Computed values

Within r2SCAN meta-GGA, HfSi3 (space group Cmcm, No. 63) is found to have an E_form of -0.23 eV atom⁻¹.

BaCuGaP2 (space group Imma, No. 74) was studied in r2SCAN meta-GGA, where its E_form equals -0.74 eV atom⁻¹.

Within r2SCAN meta-GGA, Sc3GaO4 (space group P21/c, No. 14) is found to have an E_form of -3.21 eV atom⁻¹.

Pd2HfO6 (space group C2/m, No. 12) was studied in r2SCAN meta-GGA, where its E_form equals -1.51 eV atom⁻¹.

Within r2SCAN meta-GGA, ScNi3H (space group P63/mmc, No. 194) is found to have an E_form of -0.39 eV atom⁻¹.

Within r2SCAN+rVV10, ZnNiSb2S5 (space group Pbcm, No. 57) is found to have an E_form of -0.29 eV atom⁻¹.

Within r2SCAN+rVV10, Sb4S3 (space group R-3m, No. 166) is found to have an E_form of -0.15 eV atom⁻¹.

Within r2SCAN meta-GGA, TiSi2N4 (space group R-3m, No. 166) is found to have an E_form of -1.30 eV atom⁻¹.

Within GGA-PBEsol, CaSn3 (space group Pm-3m, No. 221) is found to have an E_form of -0.45 eV atom⁻¹. As measured, it has a formation enthalpy of -43 kcal/mol (298 K).

LaTa5N4 (space group P21/m, No. 11) was studied in r2SCAN meta-GGA, where its E_form equals -1.16 eV atom⁻¹.

Within r2SCAN+U, Cu4ZnMn2O8Te (space group C2/m) is found to have an E_form of -1.23 eV atom⁻¹.

ScNb2Pd (space group P4mm, No. 99) was studied in r2SCAN meta-GGA, where its E_form equals -0.44 eV atom⁻¹.